Simulation summary

Calculations on CrO2 in Fm-3m (on the lattice of WO2) with GAM yield a net magnetization of 0.67 μ_B/atom. Experimentally, unstrained CrO2 (rutile, P42/mnm) has a saturation moment per atom of 0.67 μB (magnetization).
Calculations on CoSn in No. 11 (on the lattice of AuSn) with r²SCAN+rVV10 yield a mean density of states in a window of roughly ±0.2 eV centred on EF of 0.616 states/eV per atom, an average Fermi velocity of 4.777 10⁵ m/s, a spin polarization near the Fermi level of -34.08 % and a maximum local spin moment of 1.897 μB.